DFT results

Compound	Symmetry	Case	Functional	Result
Pb3CGe2	P3m1, No. 156	-	PET-OMat-S (machine-learned potential)	elastic modulus C44 17.65 GPa; Poisson's ratio from the Hill-averaged bulk and shear moduli 0.323; polycrystalline longitudinal elastic wave velocity v_l 2.932 km/s; aggregate shear-wave velocity V_S 1.499 km/s; Debye temperature (elastic) 163.4 K
Zn6S5Se	P-4m2	-	PET-OMAD-S+D3(BJ) (machine-learned potential)	elastic modulus C44 45.08 GPa; Poisson's ratio from the Hill-averaged bulk and shear moduli 0.321; polycrystalline longitudinal elastic wave velocity v_l 5.165 km/s; aggregate shear-wave velocity V_S 2.655 km/s; Debye temperature (elastic) 330.8 K
ordered K0.5Na0.5MgAs	P4mm, No. 99	-	PET-OMAD-S (machine-learned potential)	elastic modulus C44 10.94 GPa
InS	P-6m2	on the lattice of InSe	PET-OMat-S+D3(BJ) (machine-learned potential)	elastic modulus C44 6.01 GPa
YPbPTe	P4/mmm, No. 123	-	vdW-DF-cx	elastic modulus C44 18.11 GPa; Poisson's ratio from the Hill-averaged bulk and shear moduli 0.262; polycrystalline longitudinal elastic wave velocity v_l 4.092 km/s; aggregate shear-wave velocity V_S 2.325 km/s; Debye temperature (elastic) 252.9 K
In3Ga2AlN6	P3m1, No. 156	-	PET-OMat-S+D3(BJ) (machine-learned potential)	elastic modulus C44 57.52 GPa; Poisson's ratio from the Hill-averaged bulk and shear moduli 0.293; Vickers hardness (empirical model) 10.77 GPa; polycrystalline longitudinal elastic wave velocity v_l 6.295 km/s; aggregate shear-wave velocity V_S 3.406 km/s; Debye temperature (elastic) 476.5 K
ordered Cd0.5Zn0.5S	P3m1, No. 156	on the lattice of CdZnSe2	PET-OMat-S (machine-learned potential)	elastic modulus C44 19.49 GPa
Al3P2As	P3m1, No. 156	-	GFN1-xTB (tight binding)	elastic modulus C44 29.81 GPa; Poisson's ratio from the Hill-averaged bulk and shear moduli 0.286; Vickers hardness (empirical model) 5.214 GPa; polycrystalline longitudinal elastic wave velocity v_l 6.406 km/s; aggregate shear-wave velocity V_S 3.506 km/s; Debye temperature (elastic) 418.8 K
L12 ScPd3	Pm-3m, No. 221	-	optB88-vdW	elastic modulus C44 84.87 GPa; Poisson's ratio from the Hill-averaged bulk and shear moduli 0.320; polycrystalline longitudinal elastic wave velocity v_l 5.021 km/s; aggregate shear-wave velocity V_S 2.582 km/s; Debye temperature (elastic) 341.2 K
ZrNb2Mo3N6	P3m1, No. 156	-	PET-OMAD-S (machine-learned potential)	elastic modulus C44 210.0 GPa; Poisson's ratio from the Hill-averaged bulk and shear moduli 0.258; polycrystalline longitudinal elastic wave velocity v_l 7.904 km/s; aggregate shear-wave velocity V_S 4.517 km/s; Debye temperature (elastic) 684.2 K
ScCu2AlO4	P-3m1, No. 164	-	MACE-MPA-0 (machine-learned potential)	elastic modulus C44 25.59 GPa; Poisson's ratio from the Hill-averaged bulk and shear moduli 0.337; polycrystalline longitudinal elastic wave velocity v_l 6.587 km/s; aggregate shear-wave velocity V_S 3.263 km/s; Debye temperature (elastic) 479.6 K
ordered HgS0.5Te0.5	R3m, No. 160	on the lattice of Cd2STe	Stillinger-Weber (force field)	elastic modulus C44 16.14 GPa; Poisson's ratio from the Hill-averaged bulk and shear moduli 0.354; polycrystalline longitudinal elastic wave velocity v_l 3.003 km/s; aggregate shear-wave velocity V_S 1.426 km/s; Debye temperature (elastic) 155.2 K